Calculated properties

## hexagonal CaNi2Si (space group P6_3/mmc, No. 194)
r2SCAN + Boltzmann transport results
remark: this method missed its lab check
electron mean free path in the a direction at 295 K, as the ρλ product over the electron-phonon resistivity: 8.84 nm
λc at 295 K, electron mean free path from (ρλ)_c/ρph,c: 7.49 nm
current-weighted average electronic mean free path in the a direction at 295 K: 9.31 nm
λe along c (current-weighted, T = 295 K): 9.57 nm

## AuCu3-type YSn3 (space group Pm-3m)
PBEsol + Boltzmann transport results
remark: the same calculation in r2SCAN missed its lab check; the phonons aren't converged; the mean free path is too short for Boltzmann transport to be reliable
EMFP at 295 K (ρλ product / phonon-limited resistivity): 4.25 nm
current-weighted electron mean free path at 295 K: 4.67 nm